With RPBE on rescaled r²SCAN geometries, we obtain for the Br–vacancy complex in cubic W (wolfram) in Im-3m (vacancies in thermal equilibrium, Br2 partial pressure of 1 bar, neglecting compound formation) (remark: not checked against measurements) a log₁₀ solubility of Br (Br/host atomic ratio) at 100 °C of -69.6, a log₁₀ solubility of Br (Br/host atomic ratio) at 400 °C of -40.2 and a log₁₀ solubility of Br (Br/host atomic ratio) at 800 °C of -26.5.